Compound  Symmetry  System  Functional  Bader charge of As (one atom 1.8 Å from the defect's centre) [e]  Bader charge of Ga (mean over 2 atoms 1.9 Å from the defect's centre) [e]  Bader charge of As (mean over 3 atoms 3.4 Å from the defect's centre) [e]  Bader charge of Ga (mean over 2 atoms 3.4 Å from the defect's centre) [e]  Bader charge of As (one atom 3.5 Å from the defect's centre) [e]  Bader charge of Ga (mean over 2 atoms 3.8 Å from the defect's centre) [e]
zinc-blende GaAs  F-43m  interstitial N, charge -1  r2SCAN meta-GGA  0.00  0.94  -0.67  0.61  -0.67  0.67